Simulation summary

Within G0W0@ωB97X-D3(BJ)//ωB97X-D3(BJ), gaseous CoCl2(thf) (name: dichloro(tetrahydrofuran)cobalt) (remark: not checked against measurements) is found to have a binding energy of occupied level 7 counted down from the HOMO, degenerate levels counted once of 11.2 eV, a binding energy of occupied level 8 counted down from the HOMO, degenerate levels counted once of 11.5 eV, a binding energy of occupied level 9 counted down from the HOMO, degenerate levels counted once of 11.5 eV, a binding energy of occupied level 10 counted down from the HOMO, degenerate levels counted once of 11.5 eV, a binding energy of occupied level 11 counted down from the HOMO, degenerate levels counted once of 11.6 eV and a binding energy of occupied level 12 counted down from the HOMO, degenerate levels counted once of 11.7 eV.
SiH3Cl* → SiH3* + Cl* on Co/Si-terminated CoSi(100) with 4.3 preadsorbed PF3 per nm² (supercell area of 1.17 nm²) was studied in RPBE//rev-vdW-DF2 (remark: not checked against measurements; it may split as it lands), where its energy of reaction with all species adsorbed separately equals 0.06 eV.
The Bi_Ge-Ga_Ge complex in Ge (at the measured lattice, charge 0, atom: Bi with 1 Ga at 2.68 Å and 3 Ge at 2.68 Å, part of the defect) was studied in HSE06 ΔSCF on r2SCAN geometries (remark: such values missed their lab check, which had only other elements; one k-point can split like atoms by about 0.3 eV; the frozen core may make Bi's shifts too large), where its Bi 4f XPS chemical shift vs. Bi on the Ge site (q = +1) equals -0.45 eV.
The reaction O-H* + Hf(NMe2)4 → O-Hf(NMe2)3* + HNMe2 (first ligand exchange) on hydroxylated monoclinic HfO2(-111), with 2.3 terminal OH, 2.3 bridging OH and 2.3 H2O per nm² (1.31 nm² cell) was studied in HSE06-D3(BJ)//r2SCAN+rVV10, where its post-reaction slab LUMO (vs. vacuum, any volatile product removed) equals -1.10 eV.
bond cleavage in CH3CH(CH3)OH* yielding CH3C(CH3)OH* and H* on the (110) facet of Mo after preadsorption of 2.3 C5H4Et per nm² (supercell area of 1.75 nm²) was studied in rev-vdW-DF2 (remark: this method missed its lab check on clean surfaces' barriers), where its E_TS − E_IS, with the adsorbed reactant as initial state equals 1.26 eV and its TS energy vs. gas-phase reactant equals 0.64 eV.
Within r2SCAN ΔSCF on r2SCAN+rVV10 geometries, a surface Ru atom (bonded to H and 9 Ru; level with the adsorbate-free surface's top heavy atom) beside intact adsorbed 2,2,6,6-tetramethyl-3,5-heptanedione (enol) on clean Ru(0001) (0.63 nm⁻² coverage) (remark: its lab check passed, but had no case like this) is found to have a Ru 3d5/2 core-level binding energy relative to E_F (calibrated against one experimental peak) of 279.62 eV, a Ru 3d5/2 chemical shift referenced to the substrate's own Ru 3d5/2 line of -0.37 eV, a Ru 3d5/2 BE shift from the substrate line (initial-state part only) of -0.31 eV and a final-state (screening) contribution to the Ru 3d5/2 binding energy shift from the substrate line of -0.06 eV.
Within PBEsol ΔSCF on r2SCAN+rVV10 geometries, a surface Ti atom (bonded to 5 N, and to Si of the adsorbate; level with the adsorbate-free surface's top heavy atom) beside intact adsorbed SiH3 on bare TiN(100) (coverage 0.86 per nm²) (remark: its lab check passed, but had no case like this; its calibration, in a metal, may not carry over) is found to have a Ti 2p3/2 core-level binding energy relative to E_F (calibrated against one experimental peak) of 454.80 eV.
TS2 of Si–Ge bond oxidation by H2O2(aq), Si(OH)3–Ge(GeH3)3 model cluster of SiGe (3 further explicit waters, etchant at 1 mol/L, multistep oxidation; at this point: Ge-O forms, Si-Ge breaks, O-O breaks and H transfer) was studied in B3LYP-D4/C-PCM, where its r(Si–Ge_leaving) equals 2.540 Å and its imag. freq. (abs. value) equals 159 1/cm.